When a chemically disordered alloy of RuxRh1−xAl (x = 0.733) (Pm-3m) is calculated with DFT-r2SCAN, the enthalpy of formation is -0.86 eV atom⁻¹. When the (110) surface of HgCd2SeS2 (Cmc21) (ending in HgCdSeS over Cd2S2, from the bulk band edges) is calculated with r2SCAN+rVV10, the ionization potential (IP) is 5.97 eV. We ran DFT-r2SCAN on the Rh–Zn antisite pair in spinel zinc rhodium oxide (charge: 0) and found that its ΔE for site exchange of a nearby atom pair is 1.80 eV. When S on F's site in Ba2WO3F4 (Cc) (site 4a at 0.46 0.17 0.19) is calculated with r2SCAN with HSE06 band edges (remark: further charges may be stable), the zero-phonon line (ZPL) for hole capture at q = -1 is 3.20 eV, the Franck–Condon shift for hole capture at charge -1 is 1.28 eV, the ⟨ħω⟩ (h⁺ capture, initial q = -1) is 51 meV, the lower limit of the Huang-Rhys parameter for hole capture at q = -1 is 25.3, the ΔEb (classical, nonradiative hole capture, q = -1) is 0.72 eV and the luminescence band maximum for radiative capture of a hole by the defect with charge -1 is 1.92 eV. We ran DFT-r2SCAN on a dilute Ir solute in LaRu2As2 (I4/mmm) (remark: it replaces Ru; with a chemical potential of 0.0 eV for the replaced atom) and found that its ΔH_sol (elemental solute reference) is 0.11 eV. When the (100) facet of silver zinc pyrophosphate (P42/mnm) (top layer AgO2, then AgP2O2, from the bulk band edges) is calculated with DFT-r2SCAN, the ionization potential (IP) is 7.10 eV. When a H_i center in hafnium disulfide (P63/mmc) is calculated with DFT-HSE06, the trap level Et − Ev (+/0) is 1.85 eV and the trap depth Ec − Et (+/0) is 0.03 eV. When a dilute Ni impurity in Fe2NZr4 (Fd-3m) is calculated with DFT-r2SCAN (remark: it replaces Fe), the solution energy E_sol at solute saturation is -0.08 eV, the ΔV on adding the solute is -0.3 Å³ per solute atom and the magnetic moment of the solute atom is 0.2 Bohr magnetons. When the (0001) facet of CoCuO3 (R-3) (top layer Cu, then 3 O) is calculated with r2SCAN+U, the direction-averaged surface stress (tensile positive) is -0.1 N/m. We ran DFT-r2SCAN on the (103) facet of CeP2Ru2 (I4/mmm) (top layer Ru, then P) and found that its γ_surf is 1.29 J/m². We ran DD-RSH-CAM on La on Sr's site in SrTe2F10 (C2/c) and found that its trap level Et − Ev (+/−) is 6.10 eV and its trap depth Ec − Et (+/−) is 2.96 eV. When Li vacancy in Li2CdSnS4 (Pmn21) is calculated with r2SCAN with HSE06 band edges (remark: further charges may be stable), the number of unpaired electrons (q = +3) is 0.00, the number of unpaired electrons (q = 0) is 1 and the number of unpaired electrons (q = -1) is 0.00. We ran r2SCAN+U on the (210) facet of NiO4Sb2 (P42/mbc) (top layer SbO2 (out of Ni2Sb2O4), then SbO2, SbO (out of SbO2), O, Ni2Sb2, O, O, 2 O (out of SbO2), 2 O (out of SbO2), Ni2Sb2O2 (out of Ni2Sb2O4) and SbO2, from the bulk band edges) and found that its ionization potential (IP) is 6.76 eV. When the (001) surface of Ni2CuAl (P4/mmm) (ending in CuAl over 2 Ni) is calculated with DFT-r2SCAN, the vacuum work function is 4.23 eV. When a chemically disordered alloy of V1.5Cr1.5S4 (C2/m) is calculated with DFT-r2SCAN, the V/N is 16.6 Å³ per atom. When a neutral O vacancy in Ag6SiO4(SO4) (I41/amd) (site 16h at 0 0.07 0.42, O-rich) is calculated with DFT-r2SCAN, the defect formation enthalpy ΔHf is 2.59 eV. When C on O's site next to Y on Hf's site in monoclinic HfO2 (P21/c) is calculated with DFT-HSE06 (remark: C_O–Y_Hf(+5) has rearranged away from the named sites; C_O–Y_Hf(+5) may not be converged; the host may rearrange around C_O(+6); C_O(+6) may not be converged; the host may rearrange around Y_Hf(+1)), the binding energy Eb (energy cost of separating the pair) for Fermi level at the host's own trapped hole's level is 1.05 eV. We ran DD-RSH-CAM on a V_N center in aluminum nitride (Fm-3m) and found that its trap level Et − Ev (0/−) is 5.35 eV and its trap depth Ec − Et (0/−) is 1.43 eV. We ran r2SCAN with HSE06 band edges on a V_Mg center in Mg2N2Sr (P-3m1) and found that its trap level Et − Ev (−/2−) is 0.95 eV and its trap depth Ec − Et (−/2−) is 1.96 eV. We ran r2SCAN with HSE06 band edges on a N_S center in CuAu-ordered copper aluminum disulfide (under the most favorable growth conditions for the defect) (remark: further charges may be stable) and found that its formation energy with the Fermi level at midgap is 1.34 eV. We ran DD-RSH-CAM on interstitial Cu in α-Al2O3 (R-3c) (remark: further charges may be stable) and found that its spectral width of the emission at T = 300 K (e⁻ capture, initial q = +2) is 0.93 eV. When the (10-11) facet of AlNb2Zn3 (R-3m) (top layer Nb, then Zn) is calculated with DFT-r2SCAN, the vacuum work function is 3.92 eV. When a V_Ba center in Au2BaS4Sn (C2221) is calculated with DFT-HSE06, the trap level Et − Ev (0/−) is 0.05 eV, the trap depth Ec − Et (0/−) is 1.43 eV, the trap level Et − Ev (−/2−) is 0.20 eV and the trap depth Ec − Et (−/2−) is 1.28 eV. We ran DFT-r2SCAN on the (10-11) surface of hcp Ru (P63/mmc) (ending in Ru over Ru) and found that its direction-averaged surface stress (tensile positive) is 3.1 N/m. When Zn3In2Cl8 (C2/m) is calculated with r2SCAN+rVV10, the enthalpy of formation is -1.24 eV atom⁻¹. We ran r2SCAN+rVV10 on the (310) facet of AuK2Sb (Cmcm) (top layer a half-occupied layer of K, then Sb, a half-occupied layer of K and 2 Au, from the bulk band edges) and found that its electron affinity χ is 1.02 eV. We ran DFT-r2SCAN on interstitial N (N_i) diffusion in aluminum arsenide (-1 charge state) and found that its 3D migration barrier is 1.60 eV. We ran DFT-r2SCAN on a dilute Zn impurity in AlFe2Mn (I4mm) (remark: it replaces Mn) and found that its solution energy E_sol at solute saturation is 0.12 eV and its ΔV on adding the solute is 1.4 Å³ per solute atom. When a Si_Ga center in GaIn3N4 (Cm) (μi fixed by the host's decomposition phases) is calculated with r2SCAN with HSE06 band edges (remark: further charges may be stable; Its formation energy is below zero at every Fermi level, so either the crystal takes up this defect in bulk, or a competing phase that would limit it isn't listed), the defect formation energy ΔHD,q (q = +1, EF = EV) is -1.12 eV and the defect formation energy ΔHD,q (q = 0, EF = EV) is -0.12 eV. When the (001) facet of titanium oxysulfate (C2/c) (top layer O, then Ti, from the bulk band edges) is calculated with DFT-r2SCAN, the ionization potential (IP) is 9.35 eV. When the (010) facet of gadolinium pyrogermanate (C2/m) (top layer Gd, then 2 O) is calculated with DFT-r2SCAN, the outward relaxation of surface Gd atoms relative to the slab center is -0.25 Å. We ran r2SCAN with HSE06 band edges on O vacancy in β-Ca2SiO4 (P21/c) (site 4e at 0.15 0.17 0.14, in the growth that favours it most) and found that its formation energy with the Fermi level at midgap is 0.45 eV.